* DyBi2O4Br in P4/mmm, at 300 K: r²SCAN Λ_median of heat-carrying phonons 42 nm, thermal-conductivity-weighted median phonon group velocity 2.1 km s⁻¹, median heat-carrier lifetime 19 ps
* Fr2TcCl6 in Fm-3m, at 300 K: r²SCAN+rVV10 Λ_median of heat-carrying phonons 24 nm, thermal-conductivity-weighted median phonon group velocity 1.3 km s⁻¹, median heat-carrier lifetime 19 ps
* CoSbAsO6 in P-31c, #163, at 600 K: r²SCAN+U Λ_median of heat-carrying phonons 21 nm, thermal-conductivity-weighted median phonon group velocity 3.4 km s⁻¹, median heat-carrier lifetime 5.5 ps
* NiCoGaO4 in P4122, at 600 K: r²SCAN+U Λ_median of heat-carrying phonons 110 nm, thermal-conductivity-weighted median phonon group velocity 4.0 km s⁻¹, median heat-carrier lifetime 20 ps
* Cu2(AsO4)Cl in P21/m, #11, at 600 K: r²SCAN Λ_median of heat-carrying phonons 8.8 nm, thermal-conductivity-weighted median phonon group velocity 2.5 km s⁻¹, median heat-carrier lifetime 3.3 ps
* Mg2FeO4 in Cmmm, #65, at 300 K: r²SCAN+U Λ_median of heat-carrying phonons 28 nm, thermal-conductivity-weighted median phonon group velocity 4.6 km s⁻¹, median heat-carrier lifetime 5.8 ps
* Mn3Nb6O11 in P-3m1, at 600 K: r²SCAN+U Λ_median of heat-carrying phonons 42 nm, thermal-conductivity-weighted median phonon group velocity 3.5 km s⁻¹, median heat-carrier lifetime 10 ps
* Sc2VTe4 in Cm, #8, at 300 K: r²SCAN+rVV10 Λ_median of heat-carrying phonons 46 nm, thermal-conductivity-weighted median phonon group velocity 2.0 km s⁻¹, median heat-carrier lifetime 24 ps